Boltzmann equation in r²SCAN+rVV10 run on RbSrBi in P4/nmm, temperature: 300 finished: r²SCAN+rVV10 κl,avg at room temperature = 0.65 W/(m K)
Boltzmann equation in r²SCAN+rVV10 run on antifluorite K2Te finished: r²SCAN+rVV10 κl,avg at room temperature = 2.88 W/(m K)